Relaxed structures from a DFT study of Al on Si's site at the perfect screw dislocation in Si (Fd-3m)

They can include metastable forms and reference structures, such as a clean host or a free molecule. Learned potentials proposed many of the starting structures, and made any amorphous part.

The defect in the dipole's cell (AlSi575, charge +1), relaxed in r2SCAN:
576
Lattice="20.3435 -18.8596 1.9249 19.8426 18.8596 -1.9245 0 0 15.3992" pbc="T T T"
Si 28.894 9.813 -0.946
Si 13.283 8.966 -0.693
Si 26.659 9.072 -0.726
Si 13.278 6.61 -0.626
Si 15.502 9.773 -0.556
Si 24.413 13.012 -0.572
Si 17.764 5.88 -0.46
Si 24.441 5.927 -0.524
Si 19.974 9.043 -0.494
Si 22.196 9.847 -0.533
Si 15.502 12.134 -0.527
Si 22.189 12.206 -0.485
Si 17.72 12.937 -0.451
Si 19.983 6.685 -0.447
Si 17.792 3.524 -0.317
Si 17.699 15.294 -0.322
Si 19.91 16.109 -0.298
Si 19.849 18.461 -0.052
Si 15.735 0.365 -0.026
Si 39.057 0.389 0.001
Si 13.569 -0.451 0.051
Si 5.594 0.443 0.079
Si 28.796 0.52 0.287
Si 24.644 -3.505 0.397
Si 13.504 -2.811 0.363
Si 5.485 2.787 0.357
Si 34.552 3.484 0.368
Si 26.865 -2.7 0.536
Si 11.318 -3.701 0.648
Al 32.288 2.616 0.596
Si 7.717 3.509 0.608
Si 11.308 -6.021 0.724
Si 7.709 5.883 0.703
Si 29.14 -6.674 0.835
Si 30.02 6.659 0.864
Si 30.025 9.02 0.931
Si 9.924 6.651 1.049
Si 9.924 9.015 0.968
Si 9.056 -6.687 1.05
Si 31.356 -5.906 1.18
Si 27.767 5.997 1.185
Si 12.159 9.758 1.189
Si 25.549 9.85 1.246
Si 31.344 -3.53 1.271
Si 12.203 2.679 1.35
Si 27.757 3.678 1.257
Si 14.409 5.846 1.345
Si 25.546 12.215 1.304
Si 6.763 -2.662 1.38
Si 16.632 6.647 1.439
Si 23.327 6.709 1.411
Si 16.625 9.006 1.385
Si 23.32 9.066 1.376
Si 18.847 9.809 1.43
Si 14.375 12.915 1.382
Si 4.544 -3.485 1.5
Si 33.573 -2.794 1.517
Si 25.568 2.791 1.536
Si 14.424 3.487 1.494
Si 21.106 5.906 1.485
Si 18.838 12.166 1.469
Si 21.056 12.971 1.462
Si 10.284 -0.548 1.605
Si 18.917 2.738 1.641
Si 21.129 3.549 1.621
Si 21.028 15.326 1.6
Si 33.458 -0.437 1.781
Si 25.504 0.433 1.843
Si 23.338 -0.381 1.92
Si 2.196 0.42 1.902
Si 12.404 0.355 1.885
Si 18.989 0.387 1.907
Si 35.686 0.372 1.889
Si 16.782 -0.428 1.957
Si 6.675 -0.337 2.026
Si 19.156 -16.118 2.177
Si 21.367 -15.303 2.198
Si 21.28 -3.535 2.21
Si 16.832 -2.783 2.189
Si 21.347 -12.948 2.332
Si 19.092 -6.691 2.341
Si 14.619 -3.587 2.293
Si 23.49 -2.722 2.257
Si 35.666 2.718 2.259
Si 4.36 3.577 2.283
Si 16.888 -12.201 2.375
Si 23.565 -12.145 2.407
Si 16.885 -9.847 2.43
Si 23.565 -9.788 2.44
Si 19.104 -9.046 2.384
Si 14.632 -5.944 2.425
Si 21.31 -5.888 2.351
Si 14.681 -13.024 2.476
Si 25.789 -6.628 2.513
Si 10.154 -2.772 2.514
Si 12.415 -9.095 2.629
Si 25.785 -8.983 2.577
Si 12.418 -6.745 2.636
Si 28.036 -3.496 2.58
Si 31.079 3.511 2.617
Si 28.026 -5.864 2.7
Si 8.812 2.868 2.655
Si 31.137 5.86 2.745
Si 28.798 0.568 2.815
Si 8.709 0.563 2.931
Si 28.896 9.827 2.909
Si 7.936 -5.866 3.04
Si 11.058 5.849 3.042
Si 32.505 -6.75 3.103
Si 28.87 2.871 3.134
Si 7.946 -3.497 3.157
Si 30.244 -2.77 3.218
Si 11.061 3.483 3.183
Si 13.283 6.634 3.23
Si 26.664 6.716 3.167
Si 13.277 8.997 3.162
Si 26.664 9.073 3.152
Si 24.441 5.931 3.335
Si 15.502 9.782 3.293
Si 22.194 9.84 3.314
Si 15.495 12.142 3.321
Si 24.41 13.001 3.266
Si 34.707 -3.584 3.436
Si 17.758 5.872 3.386
Si 19.979 6.679 3.399
Si 19.972 9.037 3.353
Si 22.188 12.198 3.361
Si 17.714 12.945 3.399
Si 36.919 -2.779 3.538
Si 3.394 -2.715 3.48
Si 15.565 2.7 3.475
Si 17.781 3.514 3.528
Si 24.458 3.577 3.461
Si 17.69 15.304 3.531
Si 22.247 2.769 3.567
Si 19.902 16.112 3.556
Si 26.769 -0.342 3.717
Si 3.24 -0.375 3.817
Si 36.868 -0.421 3.768
Si 15.606 0.357 3.832
Si 22.294 0.418 3.834
Si 32.486 0.372 3.842
Si 39.077 0.39 3.824
Si 19.829 18.463 3.822
Si 13.38 -0.457 3.933
Si 20.103 -0.399 3.86
Si 5.406 0.438 3.897
Si 22.494 -16.09 4.097
Si 18.037 -15.342 4.141
Si 17.952 -3.565 4.129
Si 20.164 -2.751 4.107
Si 30.376 -0.548 4.133
Si 24.636 -3.487 4.243
Si 13.49 -2.802 4.211
Si 5.472 2.796 4.208
Si 34.503 3.487 4.238
Si 18.01 -12.984 4.279
Si 24.686 -12.929 4.334
Si 20.229 -12.175 4.268
Si 20.223 -9.817 4.31
Si 15.756 -6.724 4.338
Si 22.439 -6.655 4.3
Si 17.974 -5.921 4.26
Si 13.533 -12.249 4.439
Si 15.757 -9.082 4.369
Si 22.445 -9.014 4.351
Si 24.661 -5.849 4.395
Si 26.854 -2.667 4.36
Si 32.275 2.692 4.414
Si 26.909 -12.149 4.506
Si 13.54 -9.894 4.509
Si 26.909 -9.795 4.518
Si 11.258 -3.526 4.461
Si 7.657 3.685 4.494
Si 11.267 -5.902 4.559
Si 7.668 6.004 4.568
Si 29.145 -6.687 4.689
Si 30.012 6.675 4.715
Si 29.138 -9.045 4.764
Si 9.928 9.024 4.819
Si 30.016 9.03 4.787
Si 9.051 -6.669 4.908
Si 9.921 6.666 4.894
Si 31.397 -6.022 5.013
Si 31.407 -3.702 5.084
Si 27.8 5.89 5.053
Si 12.157 9.774 5.064
Si 25.533 9.874 5.094
Si 6.773 -2.695 5.2
Si 12.214 2.649 5.227
Si 27.785 3.515 5.158
Si 14.41 5.833 5.192
Si 16.627 9.002 5.231
Si 23.314 9.069 5.227
Si 25.531 12.227 5.158
Si 14.378 12.914 5.243
Si 4.551 -3.502 5.336
Si 14.434 3.469 5.348
Si 21.099 5.91 5.335
Si 16.632 6.641 5.288
Si 23.318 6.711 5.263
Si 18.849 9.808 5.276
Si 18.842 12.168 5.314
Si 21.063 12.975 5.308
Si 33.591 -2.809 5.364
Si 25.564 2.786 5.4
Si 21.039 15.332 5.444
Si 8.69 0.532 5.452
Si 18.909 2.74 5.487
Si 21.12 3.554 5.468
Si 6.571 -0.371 5.731
Si 33.657 -0.448 5.674
Si 18.971 0.388 5.733
Si 25.688 0.441 5.663
Si 16.78 -0.431 5.76
Si 23.463 -0.373 5.763
Si 2.194 0.418 5.801
Si 35.822 0.364 5.753
Si 12.3 0.324 5.879
Si 19.174 -16.12 6.027
Si 21.382 -15.31 6.047
Si 16.825 -2.782 6.029
Si 14.614 -3.591 6.138
Si 21.289 -3.528 6.064
Si 23.505 -2.715 6.115
Si 35.669 2.705 6.099
Si 4.36 3.576 6.139
Si 21.355 -12.954 6.181
Si 16.881 -12.212 6.226
Si 19.1 -9.048 6.235
Si 19.093 -6.69 6.194
Si 21.313 -5.884 6.202
Si 14.66 -13.015 6.331
Si 23.573 -12.151 6.257
Si 16.879 -9.853 6.28
Si 23.566 -9.796 6.289
Si 14.632 -5.946 6.265
Si 25.792 -9.015 6.421
Si 12.409 -6.731 6.438
Si 25.785 -6.653 6.356
Si 28.006 -3.503 6.402
Si 8.821 2.755 6.36
Si 12.408 -9.089 6.452
Si 28.01 -5.869 6.542
Si 10.164 -2.882 6.507
Si 31.12 3.479 6.452
Si 31.134 5.85 6.573
Si 30.356 -0.58 6.654
Si 10.265 -0.576 6.783
Si 28.889 9.825 6.761
Si 7.919 -5.861 6.899
Si 30.254 -2.887 6.926
Si 11.041 5.844 6.884
Si 32.5 -6.73 6.998
Si 7.916 -3.496 7.035
Si 11.029 3.477 7.005
Si 26.654 6.73 6.974
Si 13.283 8.964 7.005
Si 26.655 9.078 6.978
Si 28.911 2.756 7.091
Si 13.278 6.608 7.072
Si 15.503 9.77 7.141
Si 24.413 13.012 7.127
Si 17.764 5.881 7.239
Si 24.439 5.929 7.179
Si 19.974 9.044 7.205
Si 22.196 9.848 7.167
Si 15.504 12.127 7.168
Si 22.188 12.207 7.214
Si 17.72 12.935 7.247
Si 34.706 -3.59 7.291
Si 3.414 -2.718 7.321
Si 15.582 2.709 7.335
Si 24.443 3.574 7.314
Si 19.983 6.686 7.252
Si 36.915 -2.781 7.401
Si 22.234 2.768 7.412
Si 17.793 3.525 7.383
Si 17.701 15.292 7.377
Si 19.911 16.107 7.4
Si 32.392 0.321 7.551
Si 22.289 0.415 7.639
Si 19.851 18.459 7.647
Si 3.371 -0.374 7.674
Si 20.082 -0.4 7.687
Si 26.663 -0.375 7.709
Si 36.868 -0.429 7.673
Si 15.736 0.366 7.674
Si 39.057 0.388 7.7
Si 13.57 -0.449 7.75
Si 5.596 0.443 7.778
Si 22.492 -16.089 7.961
Si 18.037 -15.337 7.976
Si 17.943 -3.561 7.975
Si 20.155 -2.751 7.952
Si 28.782 0.53 7.987
Si 18.013 -12.982 8.126
Si 20.231 -12.177 8.112
Si 22.437 -6.661 8.149
Si 17.966 -5.919 8.109
Si 24.643 -3.505 8.095
Si 13.504 -2.809 8.063
Si 5.489 2.787 8.056
Si 34.522 3.468 8.084
Si 24.689 -12.928 8.194
Si 20.223 -9.821 8.158
Si 15.752 -9.081 8.219
Si 22.444 -9.017 8.199
Si 15.747 -6.722 8.188
Si 24.66 -5.863 8.241
Si 26.864 -2.699 8.236
Si 32.306 2.642 8.222
Si 13.523 -12.232 8.294
Si 11.319 -3.7 8.348
Si 7.719 3.509 8.307
Si 26.904 -12.129 8.404
Si 13.525 -9.867 8.357
Si 26.907 -9.78 8.395
Si 11.307 -6.019 8.424
Si 7.709 5.883 8.402
Si 29.142 -6.674 8.534
Si 29.143 -9.037 8.615
Si 30.017 6.669 8.562
Si 30.024 9.029 8.635
Si 9.924 6.65 8.748
Si 9.924 9.013 8.667
Si 9.054 -6.678 8.755
Si 31.357 -5.908 8.877
Si 27.766 6.002 8.886
Si 12.16 9.755 8.887
Si 25.547 9.853 8.949
Si 31.349 -3.534 8.97
Si 12.203 2.679 9.05
Si 27.754 3.682 8.959
Si 14.409 5.846 9.044
Si 25.545 12.218 9.006
Si 6.763 -2.663 9.079
Si 16.631 6.647 9.139
Si 23.327 6.712 9.114
Si 16.625 9.005 9.085
Si 23.319 9.069 9.077
Si 18.846 9.809 9.129
Si 14.38 12.902 9.079
Si 4.544 -3.485 9.199
Si 33.58 -2.807 9.217
Si 25.567 2.792 9.24
Si 14.424 3.487 9.194
Si 21.106 5.907 9.186
Si 18.837 12.166 9.169
Si 21.055 12.971 9.161
Si 10.285 -0.548 9.304
Si 18.915 2.739 9.343
Si 21.127 3.55 9.324
Si 21.027 15.326 9.3
Si 33.471 -0.462 9.499
Si 25.502 0.433 9.545
Si 23.336 -0.382 9.621
Si 2.197 0.419 9.6
Si 12.404 0.355 9.585
Si 18.99 0.388 9.607
Si 35.694 0.358 9.6
Si 16.782 -0.427 9.657
Si 6.675 -0.337 9.726
Si 19.155 -16.119 9.876
Si 21.367 -15.303 9.897
Si 21.278 -3.538 9.909
Si 16.833 -2.782 9.889
Si 21.346 -12.948 10.032
Si 19.088 -6.698 10.04
Si 21.306 -5.892 10.05
Si 14.62 -3.586 9.993
Si 23.489 -2.724 9.956
Si 35.654 2.701 9.963
Si 4.363 3.576 9.98
Si 16.88 -12.22 10.074
Si 23.565 -12.146 10.107
Si 16.875 -9.86 10.128
Si 23.564 -9.789 10.14
Si 19.096 -9.055 10.083
Si 14.633 -5.942 10.124
Si 14.658 -13.028 10.17
Si 25.787 -6.631 10.212
Si 10.154 -2.771 10.215
Si 12.415 -9.091 10.329
Si 25.784 -8.985 10.276
Si 12.418 -6.741 10.336
Si 28.035 -3.502 10.278
Si 31.155 3.472 10.252
Si 28.024 -5.869 10.399
Si 8.813 2.869 10.355
Si 31.156 5.838 10.414
Si 28.802 0.552 10.508
Si 8.709 0.563 10.631
Si 28.896 9.83 10.61
Si 7.934 -5.861 10.743
Si 11.058 5.849 10.741
Si 32.506 -6.754 10.8
Si 28.91 2.856 10.797
Si 7.945 -3.493 10.859
Si 30.242 -2.784 10.914
Si 11.06 3.483 10.883
Si 13.282 6.634 10.929
Si 26.669 6.716 10.871
Si 13.276 8.997 10.862
Si 26.665 9.074 10.854
Si 24.443 5.933 11.037
Si 15.502 9.781 10.995
Si 22.192 9.841 11.015
Si 15.495 12.14 11.023
Si 24.408 13.002 10.967
Si 34.715 -3.605 11.128
Si 17.757 5.873 11.087
Si 19.977 6.68 11.099
Si 19.97 9.037 11.053
Si 22.186 12.199 11.062
Si 17.714 12.942 11.1
Si 36.922 -2.786 11.24
Si 3.394 -2.715 11.18
Si 15.563 2.701 11.175
Si 17.779 3.515 11.229
Si 24.46 3.578 11.163
Si 17.691 15.3 11.232
Si 22.248 2.769 11.269
Si 19.902 16.111 11.257
Si 26.769 -0.347 11.417
Si 3.24 -0.375 11.517
Si 36.875 -0.431 11.475
Si 32.491 0.34 11.544
Si 15.606 0.358 11.532
Si 22.295 0.418 11.534
Si 39.081 0.386 11.524
Si 19.83 18.461 11.524
Si 13.38 -0.456 11.632
Si 20.104 -0.399 11.561
Si 5.405 0.438 11.597
Si 22.497 -16.091 11.794
Si 18.029 -15.345 11.833
Si 17.953 -3.566 11.828
Si 20.164 -2.752 11.806
Si 30.373 -0.568 11.83
Si 24.634 -3.49 11.941
Si 13.49 -2.802 11.911
Si 5.471 2.796 11.907
Si 34.518 3.48 11.949
Si 18.006 -12.988 11.979
Si 24.686 -12.931 12.033
Si 20.226 -12.179 11.967
Si 20.22 -9.821 12.009
Si 15.756 -6.724 12.037
Si 22.436 -6.658 11.999
Si 17.974 -5.922 11.96
Si 13.54 -12.245 12.141
Si 15.758 -9.083 12.069
Si 22.442 -9.017 12.05
Si 24.658 -5.853 12.094
Si 26.853 -2.674 12.058
Si 32.297 2.665 12.089
Si 26.909 -12.151 12.205
Si 13.54 -9.891 12.209
Si 26.908 -9.797 12.217
Si 11.258 -3.525 12.162
Si 7.657 3.685 12.194
Si 11.267 -5.901 12.26
Si 7.668 6.004 12.268
Si 29.142 -6.692 12.388
Si 30.028 6.65 12.403
Si 29.138 -9.049 12.462
Si 9.927 9.024 12.519
Si 30.024 9.014 12.477
Si 9.052 -6.666 12.609
Si 9.921 6.666 12.594
Si 31.396 -6.033 12.71
Si 31.406 -3.715 12.781
Si 27.821 3.504 12.843
Si 27.812 5.879 12.751
Si 12.157 9.774 12.765
Si 25.533 9.874 12.795
Si 6.772 -2.693 12.901
Si 12.213 2.65 12.928
Si 14.409 5.834 12.892
Si 16.626 9.003 12.934
Si 23.314 9.069 12.927
Si 25.531 12.228 12.857
Si 14.377 12.915 12.945
Si 4.55 -3.5 13.037
Si 33.598 -2.836 13.049
Si 14.432 3.47 13.048
Si 21.099 5.91 13.034
Si 16.631 6.642 12.989
Si 23.318 6.711 12.963
Si 18.848 9.808 12.978
Si 18.842 12.167 13.016
Si 21.062 12.975 13.009
Si 25.582 2.784 13.09
Si 21.038 15.332 13.145
Si 8.689 0.532 13.152
Si 18.908 2.74 13.186
Si 21.12 3.554 13.167
Si 33.669 -0.487 13.367
Si 6.57 -0.37 13.432
Si 18.97 0.387 13.433
Si 25.694 0.44 13.364
Si 16.78 -0.431 13.46
Si 23.466 -0.373 13.462
Si 2.193 0.417 13.501
Si 35.822 0.362 13.453
Si 12.3 0.324 13.579
Si 19.174 -16.123 13.716
Si 21.382 -15.313 13.739
Si 16.825 -2.782 13.729
Si 14.615 -3.591 13.837
Si 21.29 -3.527 13.764
Si 23.507 -2.715 13.815
Si 35.692 2.706 13.806
Si 4.357 3.575 13.838
Si 21.352 -12.957 13.88
Si 16.882 -12.213 13.927
Si 19.1 -9.048 13.935
Si 19.094 -6.691 13.894
Si 21.314 -5.884 13.902
Si 14.661 -13.021 14.034
Si 23.571 -12.155 13.956
Si 16.879 -9.854 13.981
Si 23.562 -9.8 13.988
Si 14.632 -5.947 13.965
Si 25.788 -9.022 14.12
Si 12.41 -6.732 14.139
Si 25.778 -6.663 14.056
Si 27.992 -3.525 14.099
Si 8.82 2.755 14.061
Si 31.109 3.467 14.078
Si 12.411 -9.091 14.152
Si 28 -5.885 14.242
Si 10.164 -2.882 14.207
Si 30.343 -0.629 14.344
Si 31.143 5.824 14.275
Si 10.265 -0.576 14.482
Si 7.919 -5.861 14.6
Si 30.233 -2.923 14.62
Si 11.041 5.845 14.584
Si 32.499 -6.729 14.7
Si 7.915 -3.496 14.736
Si 11.028 3.478 14.705
Si 26.658 6.723 14.671
Si 28.927 2.745 14.792
Si 34.703 -3.586 14.994
Si 3.413 -2.717 15.022
Si 15.581 2.708 15.034
Si 24.453 3.572 15.006
Si 36.915 -2.781 15.101
Si 22.239 2.768 15.107
Si 32.375 0.268 15.178
Si 22.291 0.415 15.337
Si 3.37 -0.373 15.375
Si 20.083 -0.4 15.386
Si 26.671 -0.375 15.409
Si 36.868 -0.43 15.371
Si 22.488 -16.089 15.658
Si 18.051 -15.338 15.667
Si 17.944 -3.561 15.674
Si 20.156 -2.751 15.651
Si 18.015 -12.983 15.827
Si 20.231 -12.176 15.811
Si 22.437 -6.661 15.849
Si 17.967 -5.918 15.809
Si 24.688 -12.929 15.893
Si 20.224 -9.82 15.857
Si 15.754 -9.08 15.92
Si 22.444 -9.017 15.898
Si 15.748 -6.722 15.887
Si 24.66 -5.863 15.941
Si 13.529 -12.239 15.998
Si 26.903 -12.13 16.104
Si 13.528 -9.872 16.058
Si 26.906 -9.78 16.095
Si 29.142 -9.037 16.316
